Computed values

Compound	Space group	Method	Remark	Magnetization M [μ_B/atom]
gallium molybdenum sulfide GaMo4S8	F-43m, #216	optB88-vdW	-	0.1
spinel cadmium ferrite	-	LAK	in its own antiferromagnetic order	0.0
chalcopyrite manganese germanium diarsenide	-	revPBE+D3	in its own antiferromagnetic order	0.0
europium manganite	Pnma, #62	revPBE	-	0.6